When hexagonal In2Bi (space group P6_3/mmc) is calculated with r²SCAN+rVV10, the modulus of rigidity is 10.9 GPa, the Young's modulus E is 30.2 GPa, the Poisson ratio (ν) is 0.39, the volumetric mass density is 8.58 g/cm3, the inverse volume compressibility is 44.7 GPa and the universal anisotropy index A^U is 2.8.